Calculated properties

Q: What does r2SCAN + spin-orbit coupling give for cubic TiFe4Pd (space group F-43m, No. 216)?
A: The spin-only magnetisation is 1.37 T.